{"formula": "Ga3RhIr2Zr3", "sg": "P-62m, no. 189", "xc": "PET-OMat-S (machine-learned potential)", "formation energy [eV/atom]": -0.9}
{"formula": "Al3Au2Ba", "sg": "C2/m, no. 12", "xc": "DFT (PBEsol)", "formation energy [eV/atom]": -0.5}
{"formula": "CdHg11S12", "sg": "Pm", "xc": "MACE-MPA-0+D3(BJ) (machine-learned potential)", "formation energy [eV/atom]": -0.2}
{"formula": "Ga3FeMg2", "sg": "Cmcm, no. 63", "xc": "optPBE-vdW", "remark": "doubtful: it includes the strain energy of another functional's geometry", "formation energy [eV/atom]": -0.2}
{"formula": "B3NPAs", "sg": "Cm, no. 8", "xc": "hybrid DFT (HSE06)", "remark": "doubtful: it includes the strain energy of another functional's geometry", "formation energy [eV/atom]": -0.1}
{"formula": "Zn2Zr3Sc2", "sg": "R3m, no. 160", "xc": "SevenNet-l3i5 (machine-learned potential)", "formation energy [eV/atom]": -0.1}
{"formula": "IrCuS2", "sg": "R-3m, no. 166", "xc": "DFT (PBEsol)", "formation energy [eV/atom]": -0.3}
{"formula": "Heusler SnPd2Sc", "sg": "Fm-3m, no. 225", "xc": "r2SCAN+SOC", "formation energy [eV/atom]": -0.9}
{"formula": "Mn3Co2IrSi6", "sg": "C2/m", "xc": "DFT (PBEsol)", "formation energy [eV/atom]": -0.6}
{"formula": "ScCuIn", "sg": "P-62m", "xc": "MACE-MPA-0 (machine-learned potential)", "formation energy [eV/atom]": -0.4}
{"formula": "Zr8Cu2GaPd", "sg": "P422", "xc": "WC", "remark": "doubtful: it includes the strain energy of another functional's geometry", "formation energy [eV/atom]": -0.3}
{"formula": "Ba2BiSb3O8", "sg": "Cm", "xc": "rev-vdW-DF2", "formation energy [eV/atom]": -2.0}
{"formula": "ordered ZnAs1.75P0.25", "sg": "P1, no. 1", "xc": "DFT (r2SCAN)", "formation energy [eV/atom]": -0.2}
{"formula": "Sn5CGe4", "sg": "I-4, no. 82", "xc": "DFT (PBEsol)", "formation energy [eV/atom]": 0.2}
{"formula": "HgCu2SiSSe3", "sg": "Cm, no. 8", "xc": "r2SCAN+D3(BJ)+SOC", "remark": "doubtful: it includes the strain energy of another functional's geometry", "formation energy [eV/atom]": -0.4}
{"formula": "Ba2In6Sn", "sg": "P-3m1", "xc": "DFT (r2SCAN)", "formation energy [eV/atom]": -0.5}